Within HSE06 hybrid DFT, a Nb dopant on a W site (next to 8 W) in tetragonal Ta4W5 [I4/mmm] (1 of 15 replaced) is found to have an energy of substitution of 0.02 eV.
an orthorhombic Sc6Au5Ga(0 1 0) slab [Cmmm] (7.1 Å thick layer) was studied in HSE06 hybrid DFT, where its vacuum work function equals 3.73 eV.
tetragonal CuZrP2 [P4/nmm] was studied in BLYP, where its near-Fermi-level density of states (DOS, window half-width ≈ 0.2 eV) equals 0.331 states/eV per atom.
The (110) surface of ZrNbO4 [I41md] (4.8 Å film) was studied in DFT (PBEsol), where its vacuum work function equals 3.80 eV.